Computed values

Compound & Space group & System & Method & Result \\
\hline
stannite CdCu2SnTe4 & - & under biaxial strain of -1.2% in the (110) plane & MACE-MPA-0 (machine-learned potential) & energy relative to the unstrained cell 2.050 meV/atom; mean in-plane stress, positive in tension -0.877 GPa \\
NbPd12Sb2Zr & I4/mmm & under uniaxial strain of +0.8% in the [100] direction & PET-OMat-S (machine-learned potential) & energy relative to the unstrained cell 0.314 meV/atom; uniaxial stress, positive in tension 0.691 GPa \\
YAuO2 & P63/mmc & +1% biaxial strain in the (0001) plane & CHGNet 0.3.0+D3(BJ) (machine-learned potential) & energy relative to the unstrained cell 1.287 meV/atom; mean in-plane stress, positive in tension 1.293 GPa \\
Ti2W2Co2NiPt & Cmmm & +1% biaxial strain in the (001) plane, other dimensions held & SevenNet-0 (machine-learned potential) & energy relative to the unstrained cell 4.722 meV/atom; mean in-plane stress, positive in tension 5.303 GPa \\
TaAs2 & C2/m & +2.25% shear strain between [010] and [001] & DFT (LDA) & energy relative to the unstrained cell 3.164 meV/atom; shear stress 2.567 GPa \\
Cu3S3TaTe & R3m & under uniaxial strain of -1% in the [1-100] direction & MACE-MPA-0 (machine-learned potential) & energy relative to the unstrained cell 0.368 meV/atom; uniaxial stress, positive in tension -0.514 GPa \\
InBr & Cmcm & -3% biaxial strain in the (010) plane & DFT-PBEsol & energy relative to the unstrained cell 8.639 meV/atom; mean in-plane stress, positive in tension -1.419 GPa \\
N & P63/mmc & under biaxial strain of +2% in the (0001) plane & PET-OMat-S+D3(BJ) (machine-learned potential) & energy relative to the unstrained cell 0.131 meV/atom; mean in-plane stress, positive in tension 0.046 GPa \\
2H delafossite AgAlO2 & - & under +2.4% shear between [11-20] and [1-100] & DFT-PBEsol & energy relative to the unstrained cell 2.127 meV/atom; shear stress 2.565 GPa \\
AuBa & Pnma & under uniaxial strain of +1.5% in the [010] direction & PET-MAD-S 1.6 (machine-learned potential) & energy relative to the unstrained cell 0.617 meV/atom; uniaxial stress, positive in tension 0.348 GPa \\
Cu5W & Amm2 & under biaxial strain of -1.5% in the (100) plane & PET-OMat-S (machine-learned potential) & energy relative to the unstrained cell 5.982 meV/atom; mean in-plane stress, positive in tension -5.265 GPa \\
AlCu3Pt4 & I4/mmm & +2% equibiaxial strain in (001), other strain components zero & MACE-MPA-0 (machine-learned potential) & energy relative to the unstrained cell 13.00 meV/atom; mean in-plane stress, positive in tension 7.098 GPa \\
AlAs2In5P4 & P3m1 & +3% equibiaxial strain in (11-20), other strain components zero & GFN1-xTB (tight binding) & energy relative to the unstrained cell 19.49 meV/atom; mean in-plane stress, positive in tension 3.772 GPa \\
CoCu2 & P-3m1 & under biaxial strain of -1.5% in the (0001) plane & MEAM (force field) & energy relative to the unstrained cell 5.185 meV/atom; mean in-plane stress, positive in tension -4.933 GPa \\
Co4PtNi4 & I4/mmm & +1.2% uniaxial strain along [100] & SevenNet-l3i5 (machine-learned potential) & energy relative to the unstrained cell 1.337 meV/atom; uniaxial stress, positive in tension 3.057 GPa \\
zincblende BeTe & - & under uniaxial strain of -1.2% in the [110] direction & GFN1-xTB (tight binding) & energy relative to the unstrained cell 1.460 meV/atom; uniaxial stress, positive in tension -1.854 GPa \\
In4Te4Zr & P-1 & under uniaxial strain of -1% in the [001] direction & N12 & energy relative to the unstrained cell 0.489 meV/atom; uniaxial stress, positive in tension -0.429 GPa \\
In2Mg5Pd & I4/mmm & under biaxial strain of -1% in the (001) plane & CHGNet 0.3.0 (machine-learned potential) & energy relative to the unstrained cell 0.247 meV/atom; mean in-plane stress, positive in tension -0.217 GPa \\
Ba2O8Si3 & P21 & under biaxial strain of -0.75% in the (001) plane & rigid-ion Morse (force field) & energy relative to the unstrained cell 0.371 meV/atom; mean in-plane stress, positive in tension -0.483 GPa \\
PdSiZr & Pnma & under biaxial strain of +1.5% in the (001) plane & DFT (r2SCAN) & energy relative to the unstrained cell 7.040 meV/atom; mean in-plane stress, positive in tension 4.472 GPa \\
BaO6PbTi2 & Amm2 & under uniaxial strain of +0.8% in the [010] direction & DFT-PBEsol & energy relative to the unstrained cell 0.479 meV/atom; uniaxial stress, positive in tension 1.706 GPa \\
ordered Si0.5Ge0.5O2 & I-4 & under +5.4% shear between [100] and [001] & DFT-PBEsol & energy relative to the unstrained cell 3.103 meV/atom; shear stress 1.211 GPa \\
ordered Ga0.4Sc0.6N & C2/m & +3% equibiaxial strain in (010), other strain components zero & PET-OMat-S (machine-learned potential) & energy relative to the unstrained cell 25.96 meV/atom; mean in-plane stress, positive in tension 11.60 GPa \\
Mg3Se2Te & Immm & under biaxial strain of -1% in the (010) plane & PET-OMat-S (machine-learned potential) & energy relative to the unstrained cell 1.828 meV/atom; mean in-plane stress, positive in tension -1.288 GPa \\